DFT results

When CuAlTeS (space group Cc, no. 9) is calculated with r²SCAN+rVV10, the density is 4.68 g/cm³, the energy above competing phases is 43 meV/atom and the cohesive energy is 4.01 eV/atom.
When BiMgO$_3$ (space group P2$_1$/c, no. 14) is calculated with r²SCAN, the density is 7.30 g/cm³, the energy above competing phases is 117 meV/atom and the cohesive energy is 4.24 eV/atom.
We ran r²SCAN on Ce$_6$WO$_{12}$ (space group R-3, no. 148) and found that its density is 7.00 g/cm³, its energy above competing phases is 44 meV/atom and its cohesive energy is 6.95 eV/atom.
We ran r²SCAN+rVV10 on Hf$_5$Sn$_2$ (space group Cmcm, no. 63) and found that its density is 12.10 g/cm³, its energy above competing phases is 42 meV/atom, its cohesive energy is 6.08 eV/atom and its states at Fermi level is 0.54 per eV per atom.
We ran vdW-DF3-opt2 on Rb$_2$AuCd (space group R3m, no. 160) and found that its density is 4.46 g/cm³, its energy above competing phases is 11 meV/atom and its states at Fermi level is 0.57 per eV per atom.
We ran r²SCAN on Ti$_4$GaN$_2$ (space group Cmcm, no. 63) and found that its density is 5.56 g/cm³, its energy above competing phases is 31 meV/atom, its cohesive energy is 5.82 eV/atom and its states at Fermi level is 0.43 per eV per atom.
When Ti$_6$Ni$_7$ (space group I4/mmm, no. 139) is calculated with r²SCAN, the density is 6.79 g/cm³, the energy above competing phases is 52 meV/atom, the cohesive energy is 5.03 eV/atom and the states at Fermi level is 0.78 per eV per atom.
We ran r²SCAN+rVV10 on Y$_3$ScS$_6$ (space group R-3, no. 148) and found that its density is 3.44 g/cm³, its energy above competing phases is 32 meV/atom and its cohesive energy is 5.92 eV/atom.